First-principles data

* amorphous LaAlO3, reaction Al-O + H2O → Al-OH + H-O of one molecule with one Al-O bond, at one 1.78 Å bond picked as typical, with the attacked Al bonded to 4 O, and the leaving O to 2 Al and 1 La at angles of 114° and 122° to the bond, in the product: r²SCAN+rVV10 (remark: a learned potential made the glass; other bonds change too) distance from the attacked Al to the leaving O 2.79 Å, distance from the attacked Al to the molecule's O 1.83 Å, distance from the molecule's O to the transferred H 2.81 Å, distance from the leaving O to the transferred H 1.01 Å
* Al₃O₃N with an amorphous structure, reaction Al-O + NH3 → Al-NH2 + H-O of one molecule with one Al-O bond, at one 1.78 Å bond picked for a low transition state and for a low product, with the attacked Al bonded to 4 O and 1 N, and the leaving O to 3 Al at angles of 131° and 134° to the bond, with the molecule beside it, before it reacts: r²SCAN+rVV10 (remark: a learned potential made the glass; other bonds change too) distance from the attacked Al to the leaving O 1.78 Å, distance from the attacked Al to the molecule's N 2.85 Å, distance from the molecule's N to the transferred H 1.03 Å, distance from the leaving O to the transferred H 2.31 Å